Simulation summary

Formula, Space group, Case, Theory, Surface energy [J m⁻²]
PdB, Cmcm, (100) surface, DFT-r2SCAN, 1.24
orthorhombic Mg₃SeS₂(001) surface, No. 71, -, r2SCAN+rVV10, 0.59
hexagonal Re₂C(101̄0) surface, No. 194, -, DFT-r2SCAN, 3.84
cubic Au₂HfAl(110) surface, No. 225, -, DFT-PBEsol, 1.48